Calculated properties

We ran HSE06 with spin-orbit coupling on tetragonal Zn$_2$SiTe$_4$ in I$\bar{4}$ and found that its energy gap E$_g$ from HSE06 with spin-orbit interaction is 1.17 eV, its E$_{inv}$ (HSE06, negative for inverted bands) is 1.55 eV and its HSE06 topological band gap is 0.00 eV.